Calculated properties

| crystal | symmetry | case | method | remark | result |
|---|---|---|---|---|---|
| Tl2CdSnTe4 | I-42m | - | PBEsol | - | frequency of the lowest Γ-point optical mode (negative values denote imaginary frequencies) 12.99 1/cm |
| In<sub>3</sub>Pd<sub>2</sub> | P-3m1 | under uniaxial strain of +2.4% in the [0001] direction, other dimensions fixed | PBEsol | doubtful | total energy per atom referenced to zero strain 6.019 meV/atom |
| Ga<sub>4</sub>B<sub>2</sub>As<sub>3</sub>Sb<sub>3</sub> | P3m1 | (0001) biaxial strain, ε = +1% | rSCAN | - | calculated bandgap energy 0.00 eV |
| Ag<sub>4</sub>S<sub>3</sub>O<sub>3</sub> | P1 | (100) biaxial strain, ε = +2% | r2SCAN | without LO-TO splitting | ω<sub>max</sub>(Γ) 515 1/cm |